DFT results

We ran r²SCAN ΔSCF on an O atom (of a hydroxyl; neighbours In at 2.13 Å (which has 6 O), Zn at 2.29 Å (5 O), In at 2.35 Å (6 O); H at 1.002 Å; 1.0 Å from the defect) at interstitial H (charge -1; as a hydroxyl; nearest metals Ga at 2.4 Å, Zn at 2.6 Å, Ga at 2.6 Å, In at 2.7 Å and In at 2.9 Å) in melt-quenched amorphous InGaZnO4 (quench rate 3 K/ps) (remark: a learned potential made the glass; metals trap two of the electrons, and in HSE06 such forms are almost never as stable as charge +1; includes a lasting rearrangement of the glass; without the cell's charged background, about 0.2 eV higher per unit of positive charge) and found that its O 1s core-level shift (CLS) from the mean O binding energy in the pristine film is 0.37 eV.